At the r2SCAN with spin–orbit coupling level, holes in NaZnAs in P4/nmm (remark: The undoped crystal's own electrons and holes change the coefficient by 10 μV/K or more up to 10¹⁸ per cm³ at 900 K, and the second set's often at heavier doping and lower temperature too. Those values hang on the gap, and on giving electrons and holes the same relaxation time. r2SCAN usually makes a gap too narrow) shows a S (900 K, doping 1e+18 cm⁻³) of 440 μV K⁻¹, a S (900 K, doping 1e+19 cm⁻³) of 498 μV K⁻¹, a S (900 K, doping 1e+20 cm⁻³) of 308 μV K⁻¹ and a S (900 K, doping 1e+21 cm⁻³) of 132 μV K⁻¹.

At the HSE06 with spin–orbit coupling level, electrons in the conduction band of orthorhombic ScMgYS4 in Imma shows a S (900 K, doping 1e+18 cm⁻³) of -575 μV K⁻¹, a S (900 K, doping 1e+19 cm⁻³) of -379 μV K⁻¹, a S (900 K, doping 1e+20 cm⁻³) of -204 μV K⁻¹ and a S (900 K, doping 1e+21 cm⁻³) of -107 μV K⁻¹.

At the HSE06 with spin–orbit coupling level, hole carriers in monoclinic SnN2H4F2 in C2/m shows a S (900 K, doping 1e+18 cm⁻³) of 773 μV K⁻¹, a S (900 K, doping 1e+19 cm⁻³) of 574 μV K⁻¹, a S (900 K, doping 1e+20 cm⁻³) of 376 μV K⁻¹ and a S (900 K, doping 1e+21 cm⁻³) of 173 μV K⁻¹.

According to r2SCAN with spin–orbit coupling, hole carriers in α-CaZn2P2O8 (remark: The holes are so heavy that they may hop rather than move in bands, which the calculation assumes) has a S (900 K, doping 1e+18 cm⁻³) of 803 μV K⁻¹, a S (900 K, doping 1e+19 cm⁻³) of 605 μV K⁻¹, a S (900 K, doping 1e+20 cm⁻³) of 407 μV K⁻¹ and a S (900 K, doping 1e+21 cm⁻³) of 210 μV K⁻¹.

According to HSE06 with spin–orbit coupling, hole carriers in monoclinic SnAu3P7 in P21/m has a S (900 K, doping 1e+18 cm⁻³) of -15 μV K⁻¹, a S (900 K, doping 1e+19 cm⁻³) of 256 μV K⁻¹, a S (900 K, doping 1e+20 cm⁻³) of 228 μV K⁻¹ and a S (900 K, doping 1e+21 cm⁻³) of 68 μV K⁻¹.

At the r2SCAN with spin–orbit coupling level, electrons in the conduction band of alpha-GeSe (remark: The undoped crystal's own electrons and holes change the coefficient by 10 μV/K or more up to 10¹⁸ per cm³ at 900 K, and the second set's often at heavier doping and lower temperature too. Those values hang on the gap, and on giving electrons and holes the same relaxation time. r2SCAN usually makes a gap too narrow. HSE06 gives these bands a gap of 1.34 eV) shows a S (900 K, doping 1e+18 cm⁻³) of -639 μV K⁻¹, a S (900 K, doping 1e+19 cm⁻³) of -474 μV K⁻¹, a S (900 K, doping 1e+20 cm⁻³) of -285 μV K⁻¹ and a S (900 K, doping 1e+21 cm⁻³) of -121 μV K⁻¹.

At the r2SCAN with spin–orbit coupling level, electrons in the conduction band of monoclinic Sc2GeO5 in C2/c shows a S (900 K, doping 1e+18 cm⁻³) of -771 μV K⁻¹, a S (900 K, doping 1e+19 cm⁻³) of -573 μV K⁻¹, a S (900 K, doping 1e+20 cm⁻³) of -376 μV K⁻¹ and a S (900 K, doping 1e+21 cm⁻³) of -187 μV K⁻¹.

At the HSE06 with spin–orbit coupling level, electrons in the conduction band of rhombohedral Cr2PbTl2O8 in R-3m shows a S (900 K, doping 1e+18 cm⁻³) of -703 μV K⁻¹, a S (900 K, doping 1e+19 cm⁻³) of -505 μV K⁻¹, a S (900 K, doping 1e+20 cm⁻³) of -308 μV K⁻¹ and a S (900 K, doping 1e+21 cm⁻³) of -128 μV K⁻¹.

According to r2SCAN with spin–orbit coupling, holes in ThOs4As12 in Im-3 (remark: The undoped crystal's own electrons and holes change the coefficient by 10 μV/K or more up to 10¹⁸ per cm³ at 600 K and up to 10¹⁹ at 900 K, and the second set's often at heavier doping and lower temperature too. Those values hang on the gap, and on giving electrons and holes the same relaxation time. r2SCAN usually makes a gap too narrow. HSE06 gives these bands a gap of 0.65 eV) has a S (900 K, doping 1e+18 cm⁻³) of 213 μV K⁻¹, a S (900 K, doping 1e+19 cm⁻³) of 263 μV K⁻¹, a S (900 K, doping 1e+20 cm⁻³) of 165 μV K⁻¹ and a S (900 K, doping 1e+21 cm⁻³) of 66 μV K⁻¹.

At the HSE06 with spin–orbit coupling level, holes in YBi(BO3)2 in R-3 shows a S (900 K, doping 1e+18 cm⁻³) of 827 μV K⁻¹, a S (900 K, doping 1e+19 cm⁻³) of 629 μV K⁻¹, a S (900 K, doping 1e+20 cm⁻³) of 430 μV K⁻¹ and a S (900 K, doping 1e+21 cm⁻³) of 231 μV K⁻¹.

According to HSE06 with spin–orbit coupling, hole carriers in rhombohedral CaSr8P6 in R-3 has a S (900 K, doping 1e+18 cm⁻³) of 596 μV K⁻¹, a S (900 K, doping 1e+19 cm⁻³) of 401 μV K⁻¹, a S (900 K, doping 1e+20 cm⁻³) of 211 μV K⁻¹ and a S (900 K, doping 1e+21 cm⁻³) of 65 μV K⁻¹.

At the r2SCAN with spin–orbit coupling level, holes in zavaritskite (BiOF) in P4/nmm shows a S (900 K, doping 1e+18 cm⁻³) of 808 μV K⁻¹, a S (900 K, doping 1e+19 cm⁻³) of 610 μV K⁻¹, a S (900 K, doping 1e+20 cm⁻³) of 412 μV K⁻¹ and a S (900 K, doping 1e+21 cm⁻³) of 219 μV K⁻¹.

According to r2SCAN with spin–orbit coupling, hole carriers in rhombohedral ordered Hg0.5Zn0.5Se0.5S0.5 in R3m (remark: The undoped crystal's own electrons and holes change the coefficient by 10 μV/K or more up to 10¹⁸ per cm³ at 600 K and up to 10¹⁹ at 900 K, and the second set's often at heavier doping and lower temperature too. Those values hang on the gap, and on giving electrons and holes the same relaxation time. r2SCAN usually makes a gap too narrow. HSE06 gives these bands a gap of 1.18 eV) has a S (900 K, doping 1e+18 cm⁻³) of 33 μV K⁻¹, a S (900 K, doping 1e+19 cm⁻³) of 482 μV K⁻¹, a S (900 K, doping 1e+20 cm⁻³) of 311 μV K⁻¹ and a S (900 K, doping 1e+21 cm⁻³) of 142 μV K⁻¹.

According to r2SCAN with spin–orbit coupling, electrons in Rb3Au3Sb2 in R-3m has a S (900 K, doping 1e+18 cm⁻³) of -576 μV K⁻¹, a S (900 K, doping 1e+19 cm⁻³) of -385 μV K⁻¹, a S (900 K, doping 1e+20 cm⁻³) of -219 μV K⁻¹ and a S (900 K, doping 1e+21 cm⁻³) of -100 μV K⁻¹.

At the HSE06 with spin–orbit coupling level, electrons in the conduction band of monoclinic GaMgAgTe3 in Cm shows a S (900 K, doping 1e+18 cm⁻³) of -559 μV K⁻¹, a S (900 K, doping 1e+19 cm⁻³) of -378 μV K⁻¹, a S (900 K, doping 1e+20 cm⁻³) of -201 μV K⁻¹ and a S (900 K, doping 1e+21 cm⁻³) of -58 μV K⁻¹.

According to HSE06 with spin–orbit coupling, holes in CaAu2GeSe4 in I222 has a S (900 K, doping 1e+18 cm⁻³) of 573 μV K⁻¹, a S (900 K, doping 1e+19 cm⁻³) of 375 μV K⁻¹, a S (900 K, doping 1e+20 cm⁻³) of 186 μV K⁻¹ and a S (900 K, doping 1e+21 cm⁻³) of 53 μV K⁻¹.

According to HSE06 with spin–orbit coupling, holes in SrGaF5 in C2/c (remark: The holes are so heavy that they may hop rather than move in bands, which the calculation assumes) has a S (900 K, doping 1e+18 cm⁻³) of 904 μV K⁻¹, a S (900 K, doping 1e+19 cm⁻³) of 705 μV K⁻¹, a S (900 K, doping 1e+20 cm⁻³) of 507 μV K⁻¹ and a S (900 K, doping 1e+21 cm⁻³) of 308 μV K⁻¹.

According to HSE06 with spin–orbit coupling, electrons in the conduction band of orthorhombic SnCuBiS4 in Imma has a S (900 K, doping 1e+18 cm⁻³) of -123 μV K⁻¹, a S (900 K, doping 1e+19 cm⁻³) of -160 μV K⁻¹ and a S (900 K, doping 1e+20 cm⁻³) of -148 μV K⁻¹.

According to r2SCAN with spin–orbit coupling, electrons in the conduction band of NbS3-I (remark: The undoped crystal's own electrons and holes change the coefficient by 10 μV/K or more up to 10¹⁹ per cm³ at 600 K and up to 10²⁰ at 900 K, and the second set's often at heavier doping and lower temperature too. Those values hang on the gap, and on giving electrons and holes the same relaxation time. r2SCAN usually makes a gap too narrow. HSE06 gives these bands a gap of 1.09 eV) has a S (900 K, doping 1e+18 cm⁻³) of -247 μV K⁻¹, a S (900 K, doping 1e+19 cm⁻³) of -271 μV K⁻¹, a S (900 K, doping 1e+20 cm⁻³) of -269 μV K⁻¹ and a S (900 K, doping 1e+21 cm⁻³) of -118 μV K⁻¹.

According to r2SCAN with spin–orbit coupling, hole carriers in trigonal ordered Hg0.5Cd0.5Se in P3m1 (remark: The undoped crystal's own electrons and holes change the coefficient by 10 μV/K or more up to 10¹⁹ per cm³ at 300 K, up to 10¹⁹ at 600 K and up to 10²⁰ at 900 K, and the second set's often at heavier doping and lower temperature too. Those values, of which some even have their sign reversed, hang on the gap, and on giving electrons and holes the same relaxation time. r2SCAN usually makes a gap too narrow. HSE06 gives these bands a gap of 0.47 eV) has a S (900 K, doping 1e+18 cm⁻³) of -87 μV K⁻¹, a S (900 K, doping 1e+19 cm⁻³) of -26 μV K⁻¹, a S (900 K, doping 1e+20 cm⁻³) of 233 μV K⁻¹ and a S (900 K, doping 1e+21 cm⁻³) of 126 μV K⁻¹.

According to r2SCAN with spin–orbit coupling, hole carriers in monoclinic ScCa2SbO6 in P21/c has a S (900 K, doping 1e+18 cm⁻³) of 898 μV K⁻¹, a S (900 K, doping 1e+19 cm⁻³) of 700 μV K⁻¹, a S (900 K, doping 1e+20 cm⁻³) of 501 μV K⁻¹ and a S (900 K, doping 1e+21 cm⁻³) of 304 μV K⁻¹.

According to r2SCAN with spin–orbit coupling, electrons in the conduction band of orthorhombic Nb2TiUO10 in Fddd (remark: The electrons are so heavy that they may hop rather than move in bands, which the calculation assumes) has a S (900 K, doping 1e+18 cm⁻³) of -842 μV K⁻¹, a S (900 K, doping 1e+19 cm⁻³) of -644 μV K⁻¹, a S (900 K, doping 1e+20 cm⁻³) of -445 μV K⁻¹ and a S (900 K, doping 1e+21 cm⁻³) of -243 μV K⁻¹.

According to HSE06 with spin–orbit coupling, hole carriers in monoclinic GaCuTeSe in Cc has a S (900 K, doping 1e+18 cm⁻³) of 636 μV K⁻¹, a S (900 K, doping 1e+19 cm⁻³) of 439 μV K⁻¹, a S (900 K, doping 1e+20 cm⁻³) of 253 μV K⁻¹ and a S (900 K, doping 1e+21 cm⁻³) of 113 μV K⁻¹.

At the r2SCAN with spin–orbit coupling level, electrons in the conduction band of cubic ThO2 in Fm-3m shows a S (900 K, doping 1e+18 cm⁻³) of -904 μV K⁻¹, a S (900 K, doping 1e+19 cm⁻³) of -706 μV K⁻¹, a S (900 K, doping 1e+20 cm⁻³) of -507 μV K⁻¹ and a S (900 K, doping 1e+21 cm⁻³) of -308 μV K⁻¹.